Relaxed structures from a DFT study of these cases:
- bulk wurtzite Al0.67Sc0.33N; ordered alloy with zigzag chains of the rarer cation, stress-free
- bulk bcc Mo; stress-free
- bulk rock-salt TiN; stress-free
- a shorted capacitor of wurtzite Al0.67Sc0.33N (0001) on Mo(110) and under Ti-ended TiN(111); 8 cation planes thick, ordered alloy with zigzag chains of the rarer cation, bcc Mo and rock-salt TiN strained to fit the film, abrupt single-domain model

They can include metastable forms, forms that only their symmetry keeps from distorting, and reference structures, such as a clean host or a free molecule. Many lattices were held, and may come from another functional. Learned potentials proposed many of the starting structures, and made any amorphous part.

A periodic stack of film and electrode (48 Al, 60 Mo, 108 N, 24 Sc and 48 Ti atoms), relaxed in r2SCAN+rVV10 with its third lattice vector free:
288
Lattice="5.6364 0 0 -2.8182 14.7152 0 -2.1171 5.7545 41.3196" pbc="T T T"
N 0.187 12.849 1.749
N 2.903 1.794 1.762
N 0.045 3.096 1.782
N 0.093 6.619 1.834
N 2.905 7.955 1.813
N 3.032 11.632 1.766
N 2.636 4.857 2.017
N -0.1 9.76 1.994
N 2.671 14.723 2.001
Sc -0.852 14.658 2.238
Sc 2.007 9.799 2.262
Al 4.66 1.662 2.435
Al 1.83 3.189 2.425
Sc -0.918 4.88 2.366
Al -0.938 8.088 2.406
Al -0.863 11.449 2.422
Al 1.934 13.016 2.409
Al 1.859 6.542 2.451
N 4.596 1.76 4.295
N 1.766 3.069 4.291
N 1.799 6.648 4.32
N -1.01 7.99 4.285
N -0.978 11.557 4.285
N 1.834 12.898 4.277
N 2.071 9.783 4.432
N -0.764 14.669 4.414
N -0.803 4.87 4.499
Sc 2.739 4.856 4.838
Sc -0.017 9.765 4.792
Sc -2.85 14.691 4.788
Al 2.823 1.632 4.9
Al 0 3.189 4.923
Al 0.016 6.552 4.916
Al 2.851 8.101 4.897
Al 2.874 11.454 4.894
Al 0.051 13.006 4.893
N 2.908 1.738 6.777
N 0.091 3.088 6.792
N 0.097 6.652 6.789
N 2.921 8 6.778
N 2.934 11.559 6.77
N 0.114 12.905 6.769
N -0.117 9.775 6.947
N -2.942 14.684 6.941
N 2.675 4.865 6.974
Sc -0.869 4.873 7.316
Sc 1.966 9.782 7.315
Sc -0.863 14.672 7.323
Al 4.692 1.637 7.391
Al 1.871 3.182 7.402
Al 1.878 6.555 7.394
Al -0.935 8.103 7.392
Al -0.922 11.454 7.382
Al 1.893 13.005 7.383
N 4.622 1.739 9.269
N 1.803 3.086 9.276
N 1.808 6.653 9.272
N -1.009 8.002 9.27
N -1.004 11.555 9.261
N 1.814 12.905 9.262
N -0.785 4.871 9.459
N 2.04 9.78 9.456
N -0.782 14.677 9.459
Sc 2.764 4.87 9.814
Sc -0.045 9.777 9.817
Sc -2.867 14.681 9.824
Al 2.844 1.643 9.887
Al 0.023 3.188 9.884
Al 0.027 6.554 9.883
Al 2.848 8.098 9.884
Al 2.853 11.46 9.88
Al 0.034 12.998 9.881
N 2.921 1.744 11.759
N 0.102 3.09 11.757
N 0.105 6.653 11.756
N 2.924 7.998 11.757
N 2.929 11.56 11.753
N 0.111 12.9 11.754
N 2.691 4.871 11.968
N -0.123 9.778 11.969
N -2.943 14.682 11.972
Sc -0.848 4.872 12.306
Sc 1.975 9.779 12.307
Sc -0.844 14.678 12.311
Al 1.877 3.181 12.379
Al 1.88 6.563 12.378
Al -0.937 8.089 12.38
Al -0.935 11.467 12.38
Al 1.883 12.991 12.381
Al 1.878 16.371 12.381
N 1.799 6.672 14.249
N -1.019 11.577 14.249
N 1.796 3.074 14.25
N -1.019 7.983 14.25
N 1.798 12.884 14.251
N 1.796 16.481 14.251
N -0.763 4.874 14.461
N 2.058 9.78 14.459
N -0.762 14.683 14.461
Sc 2.761 4.873 14.743
Sc -0.053 9.78 14.745
Sc -2.874 14.683 14.745
Al 0.03 3.186 14.885
Al 0.033 6.562 14.884
Al 2.851 8.093 14.885
Al 2.852 11.465 14.888
Al 0.032 12.997 14.889
Al 0.031 16.37 14.886
N 0.104 3.064 16.769
N 2.628 4.875 16.834
N 0.106 6.683 16.769
N 2.924 7.973 16.771
N -0.187 9.783 16.836
N 2.923 11.585 16.772
N 0.104 12.877 16.773
N -3.007 14.683 16.834
N 0.105 16.49 16.772
Sc -0.903 4.874 17.305
Sc 1.915 9.779 17.315
Sc -0.905 14.683 17.314
Al 1.883 3.225 17.361
Al 1.885 6.524 17.363
Al -0.932 8.133 17.362
Al -0.934 11.429 17.37
Al 1.885 13.035 17.366
Al 1.885 16.33 17.365
Ti 1.969 4.862 19.869
Ti 0.505 7.306 19.913
Ti 3.335 7.353 19.916
Ti -0.85 9.773 19.885
Ti -2.324 12.209 19.927
Ti 0.509 12.254 19.93
Ti 1.957 14.671 19.886
Ti 0.494 17.106 19.91
Ti -2.31 17.155 19.914
Ti -0.879 4.869 20.082
Ti 1.937 9.781 20.096
Ti -0.892 14.676 20.096
N -0.901 3.216 21.146
N 1.926 3.237 21.133
N 0.552 5.688 21.139
N 3.334 5.704 21.139
N -0.883 8.149 21.139
N 1.927 8.128 21.153
N -2.274 10.598 21.157
N 0.509 10.614 21.158
N -0.908 13.031 21.166
N 1.918 13.052 21.152
N -2.319 15.512 21.152
N 0.533 15.496 21.152
Ti 0.527 4.051 22.382
Ti 3.329 4.053 22.379
Ti -0.877 6.518 22.38
Ti 1.941 6.51 22.372
Ti 0.523 8.964 22.392
Ti 3.356 8.962 22.394
Ti -0.889 11.416 22.397
Ti 1.93 11.424 22.405
Ti -2.32 13.865 22.402
Ti 0.513 13.863 22.405
Ti -0.901 16.323 22.392
Ti 1.917 16.316 22.382
N -0.882 4.877 23.663
N 1.936 4.876 23.668
N 0.543 7.333 23.675
N 3.362 7.332 23.675
N -0.875 9.787 23.693
N 1.944 9.787 23.688
N -2.307 12.237 23.701
N 0.511 12.237 23.701
N -0.915 14.687 23.691
N 1.903 14.687 23.696
N -2.316 17.138 23.677
N 0.502 17.138 23.677
Ti 0.531 5.702 24.948
Ti 3.351 5.701 24.948
Ti -0.854 8.157 24.972
Ti 1.965 8.158 24.969
Ti -2.277 10.607 24.993
Ti 0.543 10.608 24.992
Ti -0.904 13.062 24.992
Ti 1.914 13.061 24.995
Ti -2.335 15.514 24.98
Ti 0.482 15.515 24.98
Ti -3.733 17.963 24.96
Ti -0.916 17.964 24.962
N 0.495 4.073 26.188
N 3.313 4.073 26.188
N -0.849 6.52 26.181
N 1.969 6.52 26.179
N -2.242 8.967 26.208
N 0.576 8.967 26.207
N -0.873 11.42 26.225
N 1.944 11.42 26.227
N -2.341 13.881 26.23
N 0.476 13.88 26.229
N -0.957 16.338 26.22
N 1.861 16.339 26.218
Ti -0.914 4.886 27.391
Ti 1.905 4.886 27.39
Ti 0.597 7.317 27.405
Ti 3.413 7.317 27.406
Ti -0.805 9.773 27.449
Ti 1.835 14.705 27.449
Ti -2.409 17.162 27.42
Ti 0.411 17.161 27.418
Ti 2.014 9.772 27.452
Ti -2.302 12.238 27.458
Ti 0.515 12.238 27.459
Ti -0.984 14.704 27.454
Mo -0.375 6.07 29.798
Mo 2.439 6.073 29.799
Mo -2.364 8.535 29.822
Mo 0.45 8.533 29.823
Mo -1.428 10.972 29.787
Mo 1.395 10.974 29.795
Mo -3.218 13.413 29.776
Mo -0.397 13.412 29.778
Mo -2.219 15.855 29.788
Mo 0.602 15.855 29.785
Mo -4.11 18.314 29.782
Mo -1.291 18.309 29.781
Mo 0.54 4.842 32.038
Mo 3.361 4.838 32.028
Mo -1.367 7.286 32.047
Mo 1.467 7.286 32.036
Mo -0.422 9.729 32.023
Mo 2.394 9.735 32.013
Mo -2.29 12.18 31.989
Mo 0.521 12.181 31.986
Mo -1.341 14.635 31.979
Mo 1.474 14.637 31.994
Mo -3.205 17.098 31.988
Mo -0.393 17.102 31.995
Mo -0.393 6.067 34.238
Mo -1.336 10.965 34.247
Mo 1.497 10.969 34.233
Mo -3.231 13.414 34.201
Mo -0.417 13.411 34.206
Mo -2.293 15.871 34.197
Mo 0.516 15.868 34.204
Mo -4.2 18.33 34.216
Mo -1.358 18.321 34.238
Mo 2.406 6.062 34.262
Mo -2.272 8.507 34.264
Mo 0.539 8.512 34.256
Mo 0.599 12.191 36.441
Mo -1.383 14.638 36.407
Mo 1.431 14.646 36.378
Mo -3.309 17.109 36.389
Mo 0.504 19.541 36.449
Mo -1.305 7.28 36.507
Mo 1.492 7.279 36.49
Mo 2.484 9.723 36.502
Mo -0.335 9.761 36.508
Mo -2.225 12.203 36.475
Mo -0.476 17.084 36.491
Mo -2.339 19.517 36.464
Mo -2.657 16.069 38.502
Mo 2.334 6.15 38.567
Mo 1.746 10.922 38.604
Mo -0.279 13.352 38.571
Mo -1.392 18.304 38.639
Mo -0.42 5.875 38.697
Mo -2.055 8.415 38.677
Mo 0.596 8.545 38.717
Mo -1.336 11.034 38.72
Mo -3.207 13.594 38.7
Mo 0.179 15.659 38.783
Mo -4.401 18.304 38.768
N -3.015 17.375 40.348
N 2.309 7.602 40.382
N -0.555 8.751 40.538
N -0.211 18.67 40.524
N -0.397 12.392 40.564
N -3 10.672 40.827
N -3.124 13.733 40.762
N 0.025 15.568 40.994
N -2.935 20.417 41.02
Sc -2.082 15.5 41.128
Sc 3.457 5.812 41.151
Al 0.603 7.385 41.228
Sc 0.535 10.59 41.167
Al 0.727 13.829 41.25
Al 0.824 17.228 41.244
Al -2.031 18.797 41.218
Al -2.272 8.998 41.263
Al -2.144 12.285 41.289

A periodic stack of film and electrode (48 Al, 60 Mo, 108 N, 24 Sc and 48 Ti atoms), relaxed in r2SCAN+rVV10 with its third lattice vector free:
288
Lattice="5.6364 0 0 -2.8182 14.7152 0 -1.9121 -1.2432 41.1907" pbc="T T T"
N 2.973 1.844 1.729
N 0.156 3.067 1.725
N 0.152 6.748 1.729
N 2.972 7.972 1.728
N 2.967 11.65 1.733
N 0.151 12.88 1.734
N 2.687 4.908 2.046
N 5.506 0.002 2.054
N -0.133 9.813 2.052
Sc 1.991 0.006 2.226
Sc -0.828 4.907 2.221
Sc 1.989 9.81 2.226
Al 4.719 1.695 2.419
Al 1.9 3.218 2.418
Al 1.9 6.597 2.418
Al -0.919 8.122 2.422
Al -0.921 11.503 2.421
Al 1.899 13.027 2.423
N 4.635 1.804 4.274
N 1.817 3.11 4.274
N 1.816 6.707 4.274
N -1.003 8.014 4.278
N -1.003 11.611 4.277
N 1.816 12.918 4.278
N 2.079 0.004 4.398
N -0.74 4.907 4.392
N 2.076 9.812 4.398
Sc -0.016 0.004 4.75
Sc 2.804 4.907 4.752
Sc -0.016 9.813 4.755
Al 2.862 1.674 4.887
Al 0.043 3.24 4.887
Al 0.042 6.575 4.886
Al 2.859 8.144 4.887
Al 2.859 11.481 4.889
Al 0.041 13.048 4.886
N 2.932 1.78 6.757
N 0.114 3.134 6.759
N 0.111 6.678 6.758
N 2.928 8.038 6.759
N 2.931 11.585 6.761
N 0.113 12.941 6.757
N -0.112 0.003 6.909
N 2.707 4.906 6.912
N -0.112 9.811 6.919
Sc 1.968 0.004 7.296
Sc -0.854 4.905 7.31
Sc 1.967 9.813 7.308
Al 4.716 1.678 7.362
Al 1.898 3.233 7.366
Al 1.896 6.58 7.361
Al -0.923 8.134 7.36
Al -0.92 11.489 7.364
Al 1.897 13.044 7.36
N 4.641 1.779 9.24
N 1.823 3.129 9.247
N 1.817 6.681 9.238
N -1 8.031 9.238
N -0.994 11.594 9.244
N 1.823 12.944 9.237
N 2.054 0.005 9.425
N -0.774 4.902 9.448
N 2.049 9.814 9.449
Sc -0.03 0.004 9.79
Sc 2.774 4.907 9.806
Sc -0.045 9.81 9.79
Al 2.864 1.681 9.863
Al 0.043 3.219 9.865
Al 0.039 6.588 9.858
Al 2.858 8.123 9.855
Al 2.862 11.504 9.858
Al 0.047 13.043 9.858
N 2.943 1.776 11.74
N 0.12 3.116 11.741
N 0.113 6.688 11.729
N 2.931 8.021 11.728
N -2.696 11.609 11.732
N 0.127 12.951 11.735
N -0.1 0.006 11.921
N -0.12 9.808 11.932
N 2.695 4.907 11.951
Sc 1.986 9.816 12.246
Sc 1.976 0.005 12.309
Sc -0.838 4.903 12.272
Al -0.916 11.506 12.341
Al -0.916 1.674 12.367
Al 1.896 3.212 12.361
Al 1.88 6.596 12.363
Al -0.933 8.118 12.351
Al 1.904 13.051 12.359
N -0.987 1.766 14.244
N 1.825 3.107 14.232
N 1.784 6.707 14.239
N -1.023 8.011 14.223
N -0.982 11.607 14.206
N 1.834 12.958 14.233
N -0.76 4.896 14.412
N 2.072 9.82 14.381
N 2.057 0.01 14.472
Sc 2.769 4.914 14.725
Sc -0.028 9.802 14.698
Sc -0.028 0.003 14.841
Al 2.844 8.136 14.844
Al -2.757 11.498 14.817
Al 2.878 1.694 14.881
Al 0.05 3.221 14.853
Al 0.011 6.584 14.87
Al 0.054 13.029 14.856
N 0.129 3.115 16.724
N 2.902 8.031 16.738
N -2.655 11.596 16.68
N 0.15 12.904 16.725
N 2.983 1.821 16.769
N 2.631 4.922 16.82
N 0.047 6.695 16.767
N -0.095 9.791 16.801
N -0.092 -0.004 17.018
Sc 2.038 -0.008 17.315
Sc -0.914 4.88 17.316
Al 1.839 6.572 17.331
Sc 1.978 9.843 17.254
Al -0.876 11.425 17.34
Al -0.873 1.691 17.416
Al 1.902 3.261 17.359
Al -0.956 8.196 17.367
Al 1.934 13.005 17.369
Mo -0.209 -0.03 19.652
Mo 1.807 4.916 19.808
Mo 3.551 2.438 19.921
Mo 0.737 2.518 19.906
Mo -0.085 7.269 19.901
Mo 2.724 7.43 19.89
Mo 0.7 9.865 19.915
Mo -2.014 9.878 19.977
Mo -1.153 12.326 19.987
Mo 1.669 12.264 19.995
Mo 2.626 -0.011 20.073
Mo -1.078 4.878 20.091
Mo -1.099 1.242 22.087
Mo 1.654 1.223 22.087
Mo -0.137 3.684 22.108
Mo 2.632 3.673 22.099
Mo 0.822 6.144 22.092
Mo -2.046 6.152 22.101
Mo -1.085 8.59 22.099
Mo 1.717 8.599 22.076
Mo -2.998 11.031 22.124
Mo -0.17 11.044 22.134
Mo -2.088 13.506 22.134
Mo 0.781 13.513 22.133
Mo -0.186 0.009 24.35
Mo 2.632 0.01 24.349
Mo 3.588 2.459 24.327
Mo -1.094 4.915 24.342
Mo 1.73 4.917 24.337
Mo -0.149 7.366 24.327
Mo 2.666 7.372 24.333
Mo -2.046 9.819 24.334
Mo 0.772 9.816 24.337
Mo -1.121 12.27 24.348
Mo 0.77 2.459 24.354
Mo 1.698 12.266 24.358
Mo 1.731 8.589 26.547
Mo -1.123 1.24 26.574
Mo 1.701 1.244 26.572
Mo -0.157 3.69 26.569
Mo 2.661 3.696 26.576
Mo -2.015 6.141 26.562
Mo 0.797 6.143 26.563
Mo -1.09 8.594 26.551
Mo -3.007 11.045 26.555
Mo -0.187 11.039 26.558
Mo -2.074 13.5 26.571
Mo 0.741 13.497 26.57
Mo -0.242 0.024 28.777
Mo 2.576 0.024 28.782
Mo 0.761 2.466 28.789
Mo 3.581 2.466 28.787
Mo -1.029 4.904 28.781
Mo 1.787 4.904 28.78
Mo -2.904 7.346 28.764
Mo -0.086 7.341 28.762
Mo -2.074 9.805 28.786
Mo 0.737 9.81 28.788
Mo -1.166 12.286 28.79
Mo 1.653 12.281 28.795
Ti -1.459 1.173 31.111
Ti 1.359 1.175 31.112
Ti -0.145 3.642 31.105
Ti 2.674 3.64 31.107
Ti -1.642 6.106 31.125
Ti 1.175 6.106 31.123
Ti -0.035 13.433 31.149
Ti -3.042 8.562 31.174
Ti -0.226 8.562 31.175
Ti -1.528 10.993 31.185
Ti 1.29 10.993 31.189
Ti -2.852 13.432 31.15
N -1.49 -0.457 32.346
N 1.331 -0.456 32.348
N -0.106 2.001 32.337
N 2.713 2.001 32.335
N -1.574 4.46 32.343
N 1.244 4.458 32.343
N -0.205 6.913 32.366
N 2.612 6.912 32.367
N -1.598 9.361 32.395
N 1.221 9.361 32.395
N -2.939 11.81 32.383
N -0.121 11.809 32.385
Ti -0.114 0.366 33.592
Ti 2.705 0.368 33.595
Ti -1.548 2.822 33.575
Ti 1.274 2.819 33.579
Ti -0.172 5.273 33.583
Ti 2.646 5.27 33.581
Ti -1.591 7.723 33.608
Ti 1.223 7.725 33.603
Ti -2.977 10.182 33.629
Ti -0.16 10.179 33.627
Ti -1.534 12.637 33.612
Ti 1.287 12.638 33.616
N -1.53 1.194 34.879
N 1.285 1.192 34.885
N -0.14 3.641 34.879
N 2.678 3.643 34.862
N -1.575 6.091 34.89
N 1.245 6.093 34.885
N -2.99 8.546 34.908
N -0.171 8.548 34.893
N -1.563 11.004 34.911
N 1.254 11.003 34.916
N -2.946 13.46 34.889
N -0.128 13.456 34.904
Ti -1.531 -0.44 36.181
Ti 1.271 -0.447 36.18
Ti -0.134 2.006 36.161
Ti 2.691 2.021 36.166
Ti -1.559 4.451 36.168
Ti 1.275 4.457 36.17
Ti -2.979 6.906 36.175
Ti -0.153 6.92 36.181
Ti -1.557 9.365 36.196
Ti 1.245 9.356 36.195
Ti -2.96 11.835 36.192
Ti -0.149 11.821 36.186
N -0.116 0.373 37.433
N 2.674 0.381 37.39
N -1.559 2.816 37.415
N 1.273 2.855 37.396
N -2.945 5.27 37.429
N -0.154 5.277 37.386
N 1.241 7.719 37.432
N -1.565 7.759 37.409
N -2.981 10.19 37.402
N -0.135 10.181 37.444
N -1.567 12.633 37.436
N -4.373 12.673 37.413
Ti -1.557 1.172 38.6
Ti 1.279 1.265 38.605
Ti -0.155 3.649 38.578
Ti 1.254 6.068 38.597
Ti -1.548 6.161 38.605
Ti -2.983 8.555 38.592
Ti -1.567 10.98 38.613
Ti 1.269 11.075 38.617
Ti -0.156 13.47 38.591
Ti 2.687 3.643 38.662
Ti -0.144 8.55 38.675
Ti -2.954 13.461 38.676
N -0.171 1.87 40.224
N -0.176 5.445 40.249
N -2.996 6.774 40.226
N -0.18 11.682 40.234
N 2.648 0.543 40.25
N -2.996 10.352 40.259
N -2.738 3.663 40.881
N 0.076 8.565 40.885
N -2.74 13.475 40.887
Sc 3.648 -1.239 41.09
Al 0.899 0.422 41.074
Al -1.926 1.997 41.071
Sc 0.832 3.666 41.081
Al -1.924 5.326 41.075
Al 0.888 6.898 41.073
Sc -1.991 8.569 41.089
Al 0.891 10.229 41.079
Al -1.931 11.807 41.08
